First-principles data

We ran LDA on Sr-doped polar orthorhombic Hf₀.₅Zr₀.₅O₂ (Pca2₁) with Sr on 6.25% of cation sites and charge-compensating vacancies on 3.12% of O sites ((001) layer biaxially strained by +2%, one Hf₁₅Zr₁₅Sr₂O₆₂ quasirandom cell, no configurational averaging) (remark: not checked against measurements) and found that its unit-cell dimension a is 5.324 angstrom, its b-axis length is 5.102 angstrom and its c is 4.996 angstrom.
When Zn-Ge codoped zincblende AlN with 12.5% and 12.5% of the cations replaced, respectively (zero pressure, one Al₃₆Zn₆Ge₆N₄₈ SQS) is calculated with r²SCAN+rVV10 (remark: not checked against measurements), the unit-cell dimension a is 4.397 angstrom.
We ran LDA on a (110)-oriented SrTiO₃/SrHfO₃ perovskite superlattice (stress-free P21 phase, 3 cation planes alternating with 1, pseudocubic frame with a ≤ b) (remark: not checked against measurements) and found that its length of lattice vector a is 3.877 angstrom, its cell length b is 3.931 angstrom, its lattice constant c is 3.910 angstrom, its volume per formula unit is 59.59 Å^3, its average bond angle at anions shared by neighboring octahedra is 166.1 deg and its maximum deviation of the cell angles from 90° is 0.1 deg.
When rock salt-type AlN:Be,Ti (4.17% Be, 4.17% Ti, relative to all cations) (zero pressure, one Al₄₄Be₂Ti₂N₄₈ SQS) is calculated with r²SCAN (remark: not checked against measurements), the unit-cell dimension a is 4.047 angstrom.
We ran r²SCAN on Si- and Sn-codoped o-ZrO₂ (Pca2₁), Si at 3.12% and Sn at 3.12% of the cation sublattice (zero pressure, one Zr₃₀SiSnO₆₄ SQS) (remark: not checked against measurements) and found that its unit-cell dimension a is 5.315 angstrom, its b-axis length is 5.059 angstrom and its c is 5.085 angstrom.
When TiO₂:Zn (anatase, 1 Zn_Ti and 1 Zn_int in 16 formula units) (lowest-energy configuration found, zero stress, space group Pm, axes of the ideal anatase cell with a ≤ b) is calculated with GGA-PBEsol (remark: not checked against measurements; functionals give different space groups), the length of lattice vector a is 3.791 angstrom, the cell length b is 3.822 angstrom, the lattice constant c is 9.543 angstrom and the volume per formula unit is 34.56 Å^3.
We ran r²SCAN+rVV10 on AlN with dual cation substitution by Ca (16.7%) and Ti (16.7%) in the layered-hexagonal (h-BN-type) phase, layers held planar (in-plane cell vectors of the wurtzite phase's (0001) plane scaled by +3% biaxial strain, one special quasi-random Al₃₂Ca₈Ti₈N₄₈ cell) (remark: not checked against measurements) and found that its unit-cell dimension a is 3.347 angstrom and its c is 4.411 angstrom.
When ZnO in the rock-salt structure with Be occupying 1 of the 16 Zn sites in the cell (R3m, stress-free, axes apc ≤ bpc ≤ cpc) is calculated with GGA-PBEsol (remark: not checked against measurements), the length of lattice vector a is 4.259 angstrom, the cell length b is 4.259 angstrom, the lattice constant c is 4.259 angstrom, the volume per formula unit is 19.32 Å^3 and the maximum deviation of the cell angles from 90° is 0.3 deg.
We ran LDA on a (100) superlattice of anatase TiO2 and SiO2 (2 and 1 cation planes in turn, stress-free, space group P1, the ideal anatase cell's axes) (remark: not checked against measurements) and found that its length of lattice vector a is 3.481 angstrom, its cell length b is 3.736 angstrom, its lattice constant c is 9.960 angstrom, its volume per formula unit is 32.39 Å^3 and its maximum deviation of the cell angles from 90° is 0.4 deg.
We ran GGA-PBEsol on planar-constrained hexagonal h-AlN with 33.3% of the cations replaced by Y (in-plane cell vectors of the wurtzite phase's (0001) plane scaled by -1% biaxial strain, one special quasi-random Al₃₂Y₁₆N₄₈ cell) (remark: not checked against measurements) and found that its unit-cell dimension a is 3.317 angstrom and its c is 4.946 angstrom.
When (Na, B)-codoped w-ZnO with Na on 16.7% and B on 16.7% of cation sites (zero pressure, one Zn₃₂Na₈B₈O₄₈ SQS) is calculated with HSE (remark: not checked against measurements), the unit-cell dimension a is 3.228 angstrom and the c is 5.169 angstrom.
We ran r²SCAN on rock salt Zn0.67Mg0.33O with Al on 8.33% of the cation sites and compensating vacancies on 4.17% of the cation sites (stress-free, one quasi-random Zn26Mg16Al4O48 cell) (remark: not checked against measurements) and found that its unit-cell dimension a is 4.219 angstrom.
When perovskite-type CaTiO₃ co-doped on the Ca sublattice with 1 La and 1 Li per 8 formula units (cell relaxed to zero stress, most favorable configuration found, in space group Pm, pseudocubic coordinate system with a ≤ b ≤ c) is calculated with GGA-PBEsol (remark: not checked against measurements), the length of lattice vector a is 3.801 angstrom, the cell length b is 3.803 angstrom, the lattice constant c is 3.837 angstrom and the volume per formula unit is 55.45 Å^3.
We ran r²SCAN on Mg-Ge codoped zincblende AlN with 8.33% and 8.33% of the cations replaced, respectively (zero pressure, one Al₄₀Mg₄Ge₄N₄₈ SQS) (remark: not checked against measurements) and found that its unit-cell dimension a is 4.400 angstrom.
We ran LDA on layered hexagonal (held flat) AlN with Mg on 8.33% of the cation sites and Hf on 8.33% of the cation sites (clamped to the wurtzite phase's (0001) plane at 0% biaxial strain, one quasi-random Al40Mg4Hf4N48 cell) (remark: not checked against measurements) and found that its unit-cell dimension a is 3.155 angstrom and its c is 4.416 angstrom.
We ran LDA on GaN with dual cation substitution by Zn (16.7%) and Zr (16.7%) in the layered-hexagonal (h-BN-type) phase, layers held planar (in-plane cell vectors of the wurtzite phase's (0001) plane scaled by 0% biaxial strain, one special quasi-random Ga₃₂Zn₈Zr₈N₄₈ cell) (remark: not checked against measurements) and found that its unit-cell dimension a is 3.238 angstrom and its c is 4.959 angstrom.
We ran r²SCAN on ZnO with dual cation substitution by Na (16.7%) and Y (16.7%) in the layered-hexagonal (h-BN-type) phase, layers held planar (zero pressure, one Zn₃₂Na₈Y₈O₄₈ SQS) (remark: not checked against measurements) and found that its unit-cell dimension a is 3.555 angstrom and its c is 4.569 angstrom.
We ran r²SCAN+rVV10 on perovskite BaTiO₃ with 2 Ba replaced by Ca and 2 Ti by Hf in a supercell of 8 formula units (solid solution modeled by a single SQS, zero applied stress, Cm space group, a ≤ b ≤ c in pseudocubic notation) (remark: not checked against measurements) and found that its length of lattice vector a is 3.987 angstrom, its cell length b is 3.987 angstrom, its lattice constant c is 4.103 angstrom, its volume per formula unit is 65.21 Å^3, its average bond angle at anions shared by neighboring octahedra is 172.0 deg and its maximum deviation of the cell angles from 90° is 0.3 deg.
When Ga-Gd codoped zincblende AlN with 8.33% and 8.33% of the cations replaced, respectively (zero pressure, one Al₄₀Ga₄Gd₄N₄₈ SQS) is calculated with r²SCAN+rVV10 (remark: not checked against measurements), the unit-cell dimension a is 4.453 angstrom.
When planar-constrained hexagonal h-Al₀.₆₇Sc₀.₃₃N with 16.7% of the cations replaced by Y (in-plane cell vectors of the wurtzite phase's (0001) plane scaled by +3% biaxial strain, one special quasi-random Al₂₄Sc₁₆Y₈N₄₈ cell) is calculated with r²SCAN+rVV10 (remark: not checked against measurements), the unit-cell dimension a is 3.506 angstrom and the c is 4.515 angstrom.
When layered hexagonal (held flat) GaN with Li on 12.5% of the cation sites and Zr on 25% of the cation sites (stress-free, one quasi-random Ga30Zr12Li6N48 cell) is calculated with r²SCAN (remark: not checked against measurements), the unit-cell dimension a is 3.456 angstrom and the c is 4.636 angstrom.
We ran r²SCAN+rVV10 on anatase TiO2 with 1 Er for Ti and 1 Ta for Ti in 16 formula units (lowest arrangement found, stress-free, space group P1, the ideal anatase cell's axes a ≤ b) (remark: not checked against measurements) and found that its length of lattice vector a is 3.804 angstrom, its cell length b is 3.805 angstrom, its lattice constant c is 9.707 angstrom, its volume per formula unit is 35.12 Å^3 and its maximum deviation of the cell angles from 90° is 0.2 deg.
We ran r²SCAN on rock salt-type AlN:Sr,Hf (4.17% Sr, 4.17% Hf, relative to all cations) (zero pressure, one Al₄₄Sr₂Hf₂N₄₈ SQS) (remark: not checked against measurements) and found that its unit-cell dimension a is 4.134 angstrom.
When Sn-doped BaZrO₃ perovskite (2 Sn replacing Zr per 8 f.u.) (unstressed P4/mmm structure, one quasi-random configuration, a ≤ b ≤ c in pseudocubic notation) is calculated with r²SCAN+rVV10 (remark: not checked against measurements; its symmetry isn't settled), the length of lattice vector a is 4.172 angstrom, the cell length b is 4.172 angstrom, the lattice constant c is 4.185 angstrom, the volume per formula unit is 72.84 Å^3 and the average bond angle at anions shared by neighboring octahedra is 180.0 deg.
We ran GGA-PBEsol on rock salt Al0.75Sc0.25N with P on 2.08% of the anion sites (zero pressure, one Al₃₆Sc₁₂PN₄₇ SQS) (remark: not checked against measurements) and found that its unit-cell dimension a is 4.196 angstrom.
When planar-constrained hexagonal h-BeO with 8.33% of the cations replaced by Zn (zero pressure, one Be₄₄Zn₄O₄₈ SQS) is calculated with r²SCAN+rVV10 (remark: not checked against measurements), the unit-cell dimension a is 2.738 angstrom and the c is 5.124 angstrom.
When a rutile cell of 16 TiO₂ formula units with substitution of 1 Ga for Ti and 1 Cl for O (most stable configuration found, cell and ions fully relaxed, Cm symmetry, ideal rutile axes (a ≤ b)) is calculated with r²SCAN+rVV10 (remark: not checked against measurements; the rutile cell can't hold a distortion that may lower it), the length of lattice vector a is 4.633 angstrom, the cell length b is 4.633 angstrom, the lattice constant c is 2.963 angstrom, the volume per formula unit is 31.78 Å^3 and the maximum deviation of the cell angles from 90° is 1.9 deg.
When a (111) superlattice of perovskite CaTiO3 and CaZrO3 (1 and 1 cation planes in turn, stress-free, space group P21/c, pseudocubic axes a ≤ b ≤ c) is calculated with LDA (remark: not checked against measurements), the length of lattice vector a is 3.853 angstrom, the cell length b is 3.869 angstrom, the lattice constant c is 3.869 angstrom, the volume per formula unit is 57.64 Å^3, the average bond angle at anions shared by neighboring octahedra is 148.1 deg and the maximum deviation of the cell angles from 90° is 1.8 deg.
We ran r²SCAN on Ca- and W-codoped o-Hf₀.₅Zr₀.₅O₂ (Pca2₁), Ca at 3.12% and W at 3.12% of the cation sublattice (zero pressure, one Hf₁₅Zr₁₅CaWO₆₄ SQS) (remark: not checked against measurements) and found that its unit-cell dimension a is 5.274 angstrom, its b-axis length is 5.055 angstrom and its c is 5.086 angstrom.
When polar orthorhombic (Pca21) Hf0.5Zr0.5O2 with Ge on 3.12% of the cation sites and Ce on 3.12% of the cation sites (stress-free, one quasi-random Hf15Zr15GeCeO64 cell) is calculated with r²SCAN+rVV10 (remark: not checked against measurements), the unit-cell dimension a is 5.268 angstrom, the b-axis length is 5.042 angstrom and the c is 5.072 angstrom.
When layered hexagonal (held flat) GaN with Li on 12.5% of the cation sites and Si on 25% of the cation sites (stress-free, one quasi-random Ga30Si12Li6N48 cell) is calculated with LDA (remark: not checked against measurements), the unit-cell dimension a is 3.269 angstrom and the c is 4.393 angstrom.
We ran r²SCAN on polar Pca2₁ ZrO₂ with anion-site C at 3.12% and charge-compensating O vacancies at 3.12% of the O sites (no external stress, supercell composition Zr₃₂C₂O₆₀) (remark: not checked against measurements) and found that its unit-cell dimension a is 5.260 angstrom, its b-axis length is 5.098 angstrom and its c is 5.119 angstrom.